r²SCAN+rVV10 run on ZnTe (F-43m), Nb on Zn's site finished: niobium Bader net charge at a total defect charge of +1 = 1.21 e, niobium Bader net charge at a total defect charge of 0 = 1.02 e, niobium Bader net charge at a total defect charge of -1 = 0.80 e